Task: estimate the r²SCAN result for interstitial F at the metastable form of the Σ5 (310)[001] symmetric tilt grain boundary in θ-CuAl2 (0.91 nm² per solute atom) (remark: not checked against measurements).
Answer: minimum segregation energy over all sites, referenced to an interstitial site in bulk CuAl2 (negative = attractive) -0.78 eV

Q: What does GGA-PBEsol give for interstitial N at the metastable form of the coincidence interface of Al-terminated θ-CuAl2(001) with Ta-terminated WC-type TaN(0001) (Γ = 1/1.08 atoms/nm², 3:15 interface supercell, twisted by 15°, TaN lattice strained 0.1% and -3.7%) (remark: not checked against measurements; an idealized interface, with no sites tried inside the TaN; the clean interface may be only metastable)?
A: The minimum segregation energy over all sites, referenced to an interstitial site in bulk CuAl2 (negative = attractive) is -0.40 eV.

Q: What does r²SCAN give for interstitial F at the coincidence interface of Al-terminated θ-CuAl2(001) with TiN(001) (ground-state interstitial site, one solute per 0.72 nm² of interface, 1:4 surface-cell match, rotation angle 0°, TiN under 0.3% and 0.3% in-plane strain) (remark: not checked against measurements; an idealized interface, with no sites tried inside the TiN)?
A: The segregation energy referenced to an interstitial site in bulk CuAl2 (negative values favor segregation) is -0.88 eV.

Task: estimate the r2SCAN+rVV10 result for interstitial O at the coincidence interface of Al-terminated θ-CuAl2(001) with two sheets of graphene (most stable interstitial site, one solute atom per 1.08 nm², matched at 3:20 surface cells, rotated by 15°, graphene strained by 3.5% and -0.4%) (remark: not checked against measurements; an idealized interface, with no sites tried inside the graphene).
Answer: segregation energy referenced to an interstitial site in bulk CuAl2 (negative values favor segregation) -0.52 eV